Calculated properties

rigid-ion Morse (force field) gives MgO₂Zn (space group P3m1) an atomic volume of 11.8 Å³/atom. SevenNet-l3i5 (machine-learned potential) predicts that GaVCGe (space group R3m) (remark: doubtful: it relaxed to a cell whose proportions differ from the given one's by over 8%) has an atomic volume of 14.3 Å³/atom. PET-OMat-S (machine-learned potential) gives Al₂Co₃GeO₈ (space group Imm2) (-1.5% uniaxial deformation along [100]) an atomic volume of 10.2 Å³/atom. optB86b-vdW predicts that NbTa (space group Cmmm) has an atomic volume of 17.9 Å³/atom. PBE+D3(BJ) predicts that Be₂CLi₂Te (space group P4mm) has an atomic volume of 12.3 Å³/atom. rev-vdW-DF2 gives Bi₃Ge₄InTe₁₀ (space group Pm) an atomic volume of 33.6 Å³/atom. PET-MAD-S 1.6+D3(BJ) (machine-learned potential) gives Janus SSeSn ((0001)-plane biaxial strain: -1.5%) an atomic volume of 23.9 Å³/atom. PBE gives TaVMoSi6 (space group P2) (-2.4% biaxial strain in the (001) plane) an atomic volume of 13.3 Å³/atom.